- m-ZrO2, Sc_Zr, charge +1, spin 1, about C1 symmetry, nucleus: O with 3 Zr at 2.05 to 2.22 Å, 4.08 Å from the atom with the most spin: HSE06 (remark: a lower, rearranged state exists) a_iso(¹⁷O) -9.28 MHz, uniaxial hyperfine constant b of the oxygen-17 nucleus (A∥ = a + 2b) -8.19 MHz, e²qQ/h for ¹⁷O -1.99 MHz, quadrupolar asymmetry parameter ηQ 0.69, ∫(ρ↑ − ρ↓) dV over the atom's Voronoi cell 0.095 electrons, s-projected spin magnetization within the atom's PAW sphere 0.003 electrons